Crystal, System, Functional, Remark, Zr-N distance at the transition state (a bond that the reaction breaks) [Å], Lower bound on the transition state's imaginary frequency [cm-1], Zero-point correction to the transition-state energy (relative to the separated reactants) [eV]
clean TiN(100) surface, "reaction ZrCp(NMe2)3 → Zr(C5H5)(NMe2)2* + NMe2* (ZrCp(NMe2)3 = (cyclopentadienyl)tris(dimethylamido)zirconium), slab cell with a surface area of 1.16 nm²", r²SCAN+rVV10, a structure isn't fully relaxed; crowded by its periodic images, 3.66, 177, 0.11